Simulation summary

o-HfO₂ (Pca2₁, polar), (001) film, biaxial strain ε = -3%, uniform switching, oxygen passing through the cation planes via the Pbcm structure; DFT (PBEsol) (remark: the same calculation in r2SCAN+rVV10 missed its lab check; real films switch at far lower fields); intrinsic coercive field from the maximum slope of the switching path, forward 18.1 MV/cm; intrinsic switching field from the maximum slope of the energy path, backward 18.0 MV/cm
polar orthorhombic (Pca21) Hf0.5Zr0.5O2 with Ce on 25% of the cation sites, stress-free, one quasi-random Hf12Zr12Ce8O64 cell, uniform polarization reversal through the tetragonal structure; DFT (PBEsol) (remark: the same calculation in r2SCAN+rVV10 missed its lab check; real films switch at far lower fields); intrinsic coercive field from the maximum slope of the switching path, forward 4.4 MV/cm; intrinsic switching field from the maximum slope of the energy path, backward 4.1 MV/cm
wurtzite AlN doped with 8.33% B on the cation sites, uniform switching path through layered-hexagonal, (0001) film, ε_biax = +1%, one quasirandom Al₄₄B₄N₄₈ cell; DFT-LDA (remark: the same calculation in r2SCAN+rVV10 missed its lab check; real films switch at far lower fields); intrinsic coercive field from the maximum slope of the switching path, forward 31.5 MV/cm; intrinsic switching field from the maximum slope of the energy path, backward 31.4 MV/cm
polar orthorhombic (Pca21) Hf₀.₅Zr₀.₅O₂ with Sn on 18.8% of the cation sites, zero stress, single Hf₁₃Zr₁₃Sn₆O₆₄ SQS cell, homogeneous polarization switching with polar and spacer layers interchanged; DFT-LDA (remark: the same calculation in r2SCAN+rVV10 missed its lab check; real films switch at far lower fields); intrinsic coercive field from the maximum slope of the switching path, forward 12.2 MV/cm; intrinsic switching field from the maximum slope of the energy path, backward 13.2 MV/cm
HfO₂:Sr (Pca2₁, 3.12% cation-site substitution, 1.56% of O sites vacant for charge balance), (111)-oriented film at 0% epitaxial strain, biaxial, one Hf₃₁SrO₆₃ special quasirandom structure, uniform switching through the t-phase; r²SCAN+rVV10 (remark: this method missed its lab check; the tetragonal structure is distorted; real films switch at far lower fields); intrinsic coercive field from the maximum slope of the switching path, forward 19.1 MV/cm; intrinsic switching field from the maximum slope of the energy path, backward 12.0 MV/cm
O-deficient orthorhombic Pca2_1 HfO₂ with uncompensated vacancies on 1.56% of the O sites, (001) film at -2% biaxial strain, Hf32O63 cell, uniform polarization reversal with oxygen crossing the cation planes, through Pbcm; r2SCAN meta-GGA (remark: the same calculation in r2SCAN+rVV10 missed its lab check; real films switch at far lower fields); intrinsic coercive field from the maximum slope of the switching path, forward 22.2 MV/cm; intrinsic switching field from the maximum slope of the energy path, backward 22.2 MV/cm
Hf₀.₅Zr₀.₅O₂:La (Pca2₁, 6.25% cation-site substitution, 1.56% of O sites vacant for charge balance), (111)-oriented film at +2% epitaxial strain, biaxial, one Hf₁₅Zr₁₅La₂O₆₃ special quasirandom structure, uniform switching through the t-phase; DFT (PBEsol) (remark: the same calculation in r2SCAN+rVV10 missed its lab check; the tetragonal structure is distorted; real films switch at far lower fields); intrinsic coercive field from the maximum slope of the switching path, forward 17.1 MV/cm; intrinsic switching field from the maximum slope of the energy path, backward 5.4 MV/cm
nitrogen-doped polar orthorhombic Hf₀.₅Zr₀.₅O₂ (space group Pca2_1), N on 6.25% of anion sites, compensating V_O on 3.12% of O sites, zero stress, single Hf₁₆Zr₁₆O₅₈N₄ SQS cell, homogeneous polarization switching with polar and spacer layers interchanged; DFT-LDA (remark: the same calculation in r2SCAN+rVV10 missed its lab check; real films switch at far lower fields); intrinsic coercive field from the maximum slope of the switching path, forward 8.4 MV/cm; intrinsic switching field from the maximum slope of the energy path, backward 2.7 MV/cm